Calculated properties

Calculations on CuPd2CoGe2 (C2/m) (double counting: fixed, bands: r2scan, kelvin: 600) with r2SCAN+DMFT at 600 K with a fixed double counting yield a minimum of the magnetic-ion character at the VBM and at the CBM (DMFT, 0 if gapless or if the gap is set by a wide band) of 0.00 %.
With r2SCAN+DMFT at 600 K with a fixed double counting, we obtain for cubic cobalt diselenide (Pa-3) (double counting: fixed, bands: r2scan, kelvin: 600) a minimum of the magnetic-ion character at the VBM and at the CBM (DMFT, 0 if gapless or if the gap is set by a wide band) of 0.00 %.